formula; method; remark; result
Ru(0001) with adsorbed CH2CHCHCHO; rev-vdW-DF2; this method missed its lab check; formation energy taking CH4(g), H2O(g) and H2(g) as reference states 2.81 eV
Ir(111) with adsorbed CH3C(C)CH3; rev-vdW-DF2; this method missed its lab check; formation energy with CH4(g) and H2(g) as reference states 2.16 eV